First-principles data

optB88-vdW//rev-vdW-DF2 gives the reaction Ru(CO)5* + O* → Ru(CO)4* + CO2* on Ru(0001) (remark: the same calculation in rev-vdW-DF2 missed its lab check; a ligand is bound by another atom than usual; the barrier may be far too high, as the path may not begin at the reactant's lowest pose; the path's real top is probably higher; only an estimate, as no saddle converged) a transition-state energy relative to the separately adsorbed reactants of 1.51 eV.
rev-vdW-DF2//r2SCAN+rVV10 gives the etch step (*Si)(*SiH)Si(OH)2 + H2O(g) → (*Si)Si(OH)3 + *SiH2 (H2O breaking the Si-Si chain bond; once the site has reacted with 1 H2O) on Si(110) surface with each topmost Si atom bonded to one H atom (1.25 nm² supercell) (remark: r2SCAN+rVV10 missed its lab check on barriers) an intrinsic activation barrier (referenced to the adsorbed reactants) of 1.63 eV, a TS energy relative to isolated reactants of 1.17 eV and a reverse barrier of 1.38 eV.
transition-state theory on HSE06-D3(BJ)//r2SCAN+rVV10 predicts that the reaction O-GeF3* + H2O → O-GeF2(OH)* + HF (co-reactant's ligand exchange; following O-H* + GeF4 → O-GeF3* + HF; the grafted Ge is bonded to one O of the surface) on (101) face of α-cristobalite (SiO2) bearing 4.9 single silanols (≡Si–OH) per square nanometre (1.63 nm² surface cell) (remark: r2SCAN+rVV10 missed its lab check on barriers; a higher saddle may lie on the way; the products lie above the transition state) has a log10 surface reaction rate constant (s⁻¹, from the adsorbed state, 300 °C) of 9.6 and a log10 surface reaction rate constant (s⁻¹, from the adsorbed state, 400 °C) of 9.9.
HISS gives a Sn–vacancy defect pair (Sn_In–V_In) in bixbyite In2O3 (on In bonded to 6 O at 2.18 Å on average and In bonded to 6 O at 2.19 Å on average, magnetization 1 μB per cell at charge +1 and 0 μB per cell at charge 0) (remark: one charge is never the lowest (negative U)) a mass-weighted lattice relaxation ΔQ between the +1 and 0 charge states of 3.45 amu^½ Å and a largest single-atom relaxation between charge states +1 and 0 of 0.14 angstrom.
HSE06 (partly with r2SCAN force constants) + T-matrix and Boltzmann transport gives B on Hf's site in monoclinic HfO2 [P21/c] (charge +3, B relaxed off the site, like an interstitial beside a vacancy, no free-carrier scattering, 1e20 defects/cm³, 300 K, relaxation-time approximation) (remark: the same calculation in r2SCAN missed its lab check on dopants that give free carriers; the defect's scattering is probably a little low; the host's anharmonic force constants fit less well than usual) a frequency below which phonons contribute 50% of κL of 2.0 THz and a MFP below which phonons contribute 50% of the lattice thermal conductivity of 32 nm.
ωB97M-V/SMD//B3LYP-D4 with no outer waters gives the monocation [Zr(H3SiO4)(OH)2(H2O)3]⁺ in water solution (distorted octahedral, singlet, ligand bound by 1 O, protonated at O ×3; ligand, in any protonation state: silicate) a HOMO eigenvalue of -11.085 eV, a LUMO level (possibly a diffuse orbital) of 0.376 eV, a ΔE_solv (continuum model) of -431.8 kJ/mol and a μ (center-of-mass origin) of 19.29 D.
r2SCAN on r2SCAN+rVV10 geometries predicts that a C atom (bonded to 2 H and 2 C; one of 4 alike) of intact adsorbed HexSH on OH-terminated m-ZrO2(-111) (4.5 bridging OH nm⁻²) (surface coverage 0.75 nm⁻²) (remark: at best metastable, as a reacted form is lower) has an atoms-in-molecules (AIM) charge on C in the ground state of 0.07 e, a QTAIM charge of C in the presence of the core hole, including the hole's charge of -1.07 e, a gain in QTAIM electron population of the adsorbate due to the core hole (exaggerates the charge transfer) of 0.08 and a peak-to-peak variation of the initial-state carbon 1s shift among like atoms of 0.48 eV.
r2SCAN-D4/SMD//B3LYP-D4 gives the reaction in water of the HF2⁻ anion with the silicon nitride model compound Si(OH)3-NH2 to break the Si–N bond (with 2 extra explicit water molecules and 1 M etchant, via an associative route) (remark: this method missed its lab check) a Gibbs free energy of association of the separated reactants into the reactant complex at 25 °C of -1.8 kJ/mol, a first transition-state free energy referenced to the reactants at infinite separation (silicon–fluorine bond formation, 25 °C) of 28.7 kJ/mol, a Gibbs free energy of the intermediate (adduct) relative to the separated reactants at 25 °C of -27.9 kJ/mol, a Gibbs free energy of TS2 (Si–N bond cleavage) relative to the separated reactants at 25 °C of -18.3 kJ/mol and a G_rel of the product complex (25 °C, reference: infinitely separated reactants) of -49.1 kJ/mol.
PBE0-D3(BJ)/SMD//B3LYP-D4 with no outer waters gives the aqueous conversion of [Fe(C2H8N2)(OH)(H2O)3]⁺ (distorted octahedral, quintet, ligand bound by 2 amine N) to [Fe(C2H8N2)(OH)(H2O)]⁺ (tetrahedral, quintet, ligand bound by 2 amine N) (balanced by liquid water; ligand, in any protonation state: ethylenediamine) (remark: not checked against measurements) a ΔG° at 25 °C of -2.8 kJ/mol.
r2SCAN predicts that the (110) facet of HfSi2 [Cmcm] (C49 structure, axes c < a < b, 17.7 Å slab, relaxed in the 1×1 cell, cut between atomic planes 0.70 Å apart, with Si outermost on both sides, on one of the slab's two faces, for the outermost Si atom) (remark: r2SCAN probably overstates the clean faces' magnetism; may depend on the slab's thickness; the slab may have begun to change phase, so it may depend on the thickness) has a perpendicular relaxation δz with respect to the bulk site (positive outwards, minimum of 2 distinct values) of -0.08 angstrom, an outward relaxation from the bulk-terminated position, larger of 2 distinct values of 0.34 angstrom, a lateral displacement from the bulk site, lower of 2 distinct values of 0.05 angstrom, a displacement parallel to the surface from the bulk site, higher of its 2 distinct values of 2.44 angstrom, a QTAIM charge (lower of the 2 different values it takes) of -0.65 e and a Bader partial charge QB (max. of 2 distinct values) of -0.06 e.
RPBE gives Co diffusion along the Σ7 (321)[-111] symmetric tilt grain boundary in fcc Cu (remark: the same calculation in r2SCAN missed its lab check) an energy penalty for substitutional occupancy by Co relative to its most stable state there of 0.00 eV, a ΔE(Co_Cu–V_Cu) vs. the lowest-energy Co configuration there of 0.29 eV and an excess energy of interstitial or interstitialcy Co over the most favorable Co state there of 0.44 eV.
RPBE//rev-vdW-DF2 gives the reaction SiH2I2* → SiH2I* + I* on Si-terminated Mo3Si(110) precovered with 7.4 Br per nm² (1.35 nm² cell) (remark: the layer rearranges into a higher form than its reference, and a lower one may exist) an ETS − E(separately adsorbed products) of 0.64 eV.
ωB97X-D3(BJ) predicts that the reactant complex of the gas-phase ligand exchange HfH2I2 + AlH3 → HfH3I + AlH2I (singlet) has a H-Al MBO (additional reactant–reactant bond) of 0.53 and a Hirshfeld group charge Q of the atoms originating from the first reactant of -0.13 e.
r2SCAN+rVV10 predicts that the reaction OH* + H* → O* + H2(g) (elimination from an adsorbed fragment; the group's H leaves with the other site's H, and its O atom bonds to that site) at two neighbouring top atoms (Al-OH and Al-H) on otherwise H-covered AlN(0001) (H on three top atoms in four, 1.00 nm² cell) (remark: the initial surface has a lower form; the surface rearranged as it relaxed) has a ΔZPE of reaction (to separated products) of -0.18 eV.
r2SCAN+rVV10 predicts that ZnO with 12.5% cation-site Y doping compensated by 6.25% cation-site vacancies in the layered-hexagonal (h-BN-type) phase, layers held planar (fully relaxed, single Zn39Y6O48 SQS) has a mean qB(Zn) of 1.30 e, a mean qB(Y) of 2.18 e and a mean qB(O) of -1.33 e.
LDA on r2SCAN+rVV10 geometries gives a free-standing (-111) slab of monoclinic (P21/c) ZrO2 with 6 cation layers (clean, 1 Ce-for-Zr substitution per surface cell of 44 Å², dopants in the middle layers) (remark: not checked against measurements) a ΔE_sol per Ce, C1 CeO2 → m-ZrO2 of 0.745 eV per Ce and a magnitude of the change in the vacuum-level step ΔE_vac due to doping of 0.05 eV.
ωB97M-V//ωB97X-D3(BJ) predicts that the gas-phase ligand exchange MoHCp(CO)3 + Al(CH3)3 → Mo(CH3)Cp(CO)3 + AlH(CH3)2 (remark: not checked against measurements) has an enthalpy of activation at 298 K (singlet pathway, from separated reactants) of 167.7 kJ/mol.
PBE0-D3(BJ)/SMD//B3LYP-D4 gives F⁻-induced Zr–O bond scission in the ZrO2 model cluster Zr(OH)3-OZr(OH)3 in water (6 additional explicit water molecules, 1 M etchant, pathway in which the metal first binds the incoming group) (remark: this method missed its lab check; the metal has fewer neighbors than in many solids, so may react far more easily than its film; the metal may hold too few waters; ωB97M-V's barriers on metals are below measured ones; forms with a further bridge, which can be much lower, were left out) an activation free energy at 25 °C (largest rise from the reactants or any earlier minimum) of 46.8 kJ/mol and a per-bond log10 TST rate (rate in s⁻¹) for 1 M etchant at T = 25 °C of 4.6.
HSE06 gives an added N atom (bonded to 1 Si at 1.70 Å, 2 Zn at 1.93 to 2.10 Å and 1 In at 2.12 Å; 0.3 Å into the amorphous InGaZnO4 from the interface) at an O vacancy with 2 N in place of 2 O beside it (charge +5; spin moment 1 μB; 1.4 Å into the amorphous InGaZnO4 from the interface) in a stack of a-SiO2 on a-InGaZnO4 (remark: one small model of the interface; includes a wider rearrangement of the stack; an unsure alignment; atoms move off their sites; the defect has rebonded away from its first site) an IAO partial charge on N in the ground state of -1.36 e.
DD-r2SCAN predicts that interstitial O in ordered Hf0.5Zr0.5O2 [Pc] (N↑ − N↓ equivalent to 0 μB at q = +2 and 1 μB at q = +1, higher-lying local minimum at q = +1) (remark: one charge is never the lowest (negative U)) has a mass-weighted lattice relaxation ΔQ between the +2 and +1 charge states of 3.73 amu^½ Å and a largest single-atom relaxation between charge states +2 and +1 of 0.44 angstrom.
harmonic transition-state theory on RPBE//rev-vdW-DF2 gives the reaction CH3OH* → CH2OH* + H* on Mo(321) precovered with 1.2 PhEt per nm² (1.67 nm² cell, PhEt: ethylbenzene) (remark: any barrier to entering the layer is left out) a log10 of the reactive sticking probability at 300 °C, assuming no blocking by the layer of -8.7.
r2SCAN gives Cl on O's site in amorphous Ga-Zn oxide (Ga:Zn = 1:2) (mean over sites) (remark: a learned potential made the glass; not checked against measurements; some of its traps are shallow in r2SCAN, and may ionise in a larger cell) a trap depth Ec − Et (+1/-1) of -0.60 eV.
r2SCAN+rVV10 predicts that a surface Ge atom (bonded to 3 Ge, and to C of the adsorbate; 0.5 Å below the adsorbate-free surface's top heavy atom) beside the adsorbed product of the step MgCp2 → Mg(C5H5)* + C5H5* on unpassivated germanium (100) in the p(2×2) tilted-dimer structure (surface coverage 0.78 nm⁻²) (remark: the product may have lower forms) has a Ge-Ge bond length (min) of 2.43 angstrom, a longest Ge-Ge bond distance of 2.53 angstrom and a Ge(surface)-C(adsorbate) bond distance of 2.23 angstrom.
HSE06 ΔSCF on r2SCAN+rVV10 geometries gives a C atom (in CHO2; bonded to H and 2 O) of reacted HCOOH (split into CHO2 (on Ga) and H (on N)) on clean GaN(10-10) (surface coverage 1.01 nm⁻²) (remark: its lab check passed, but had no case like this; other products may be lower; less sure, as electrons probably drifted into a level that the hole pulls down) a C 1s binding energy (referenced to the vacuum level of the adsorbate-free surface, calibrated to one measured line) of 293.93 eV.
r2SCAN with a full core hole gives an O atom (neighbours Zn at 2.00 Å (which has 4 O), In at 2.10 Å (6 O), In at 2.22 Å (6 O), In at 2.22 Å (6 O)) in amorphous phase of InGaZnO4 (270 K/ps quench) (pristine, quenched model 6, 1 eV broadening, energies calibrated against the measured ZnO peak) (remark: not checked against measurements; a learned potential made the glass) a peak absorption cross section at the oxygen K edge (1st peak out of 2) of 1.39 Mb and an O K-edge absorption cross section at the 2nd of 2 peaks of 0.80 Mb.
binary-encounter-Bethe (BEB) theory on G0W0 levels//ωB97X-D3(BJ) gives gaseous WHCl (name: chlorohydridotungsten) (remark: not checked against measurements) a total electron-impact ionization cross section at 70 eV of 10.5 Å², a total electron-impact ionization cross section at 100 eV of 9.86 Å², a total electron-impact ionization cross section at 200 eV of 7.52 Å², a total electron-impact ionization cross section at 500 eV of 4.30 Å² and a total electron-impact ionization cross section at 1000 eV of 2.57 Å².
ωB97M-V//ωB97X-D3(BJ) predicts that gaseous Si(GeH3)(NMe2)2 (name: bis(dimethylamido)(germyl)silicon) (remark: not checked against measurements) has an adiabatic ionization energy of 5.22 eV.
r2SCAN+rVV10//rev-vdW-DF2 gives CH3CHCHC(CH3)O* → CH3CCHC(CH3)O* + H*, Al/Cu-terminated η2-CuAl(001), axes b < c < a (remark: not checked against measurements) a reaction energy for separately adsorbed reactants and products of 0.99 eV.
HSE06 predicts that Si on C's site near the interface of nitrided SiO2 on the polar faces of 4H-SiC (0.4 Å into the 4H-SiC from interface 2, the C face, (000-1), of 4H-SiC against nitrided SiO2, at a site bonded to 1 O + 3 Si) (remark: one site in one model) has a total spin magnetization in charge state +2 of 0.00 μ_B, a shortest bond length of the Si atom, to O, charge state +2 of 1.634 angstrom and an IAO charge of the Si atom, charge state +2 of 1.30 e.
r2SCAN+rVV10 predicts that a shorted capacitor of wurtzite Al0.67Sc0.33N (0001) between Mo(110) electrodes (8 cation planes thick, ordered alloy with zigzag chains of the rarer cation, bcc Mo strained to fit the film, abrupt single-domain model, with Al in place of the metal of the electrode's first plane at its top interface, polarized toward the top interface, planes counted from the interface that the polarization points away from) (remark: not checked against measurements; an electrode reconstructed) has a local cation–anion polar displacement normal to the interface at cation plane 7 of 0.50 angstrom and a local cation–anion polar displacement normal to the interface at cation plane 8 of 0.55 angstrom.
ωB97M-V/SMD//B3LYP-D4 with no outer waters predicts that [CeF3(OH)(H2O)2]⁻(aq) (roughly octahedral, doublet) has a HOMO eigenvalue of -7.793 eV, a LUMO level (possibly a diffuse orbital) of 0.491 eV, a ΔE_solv (continuum model) of -307.6 kJ/mol and a μ (center-of-mass origin) of 7.42 D.
optB88-vdW//rev-vdW-DF2 gives SiH3OC(CH3)(CHC(CH3)(O))(ads) → SiH2OC(CH3)(CHC(CH3)(O))(ads) + H(ads) on Ir(100) (remark: the same calculation in rev-vdW-DF2 missed its lab check; it probably has a faster way to split; the saddle is mainly another motion than the bond's breaking) an ETS − E(gas-phase reactant) of -1.94 eV.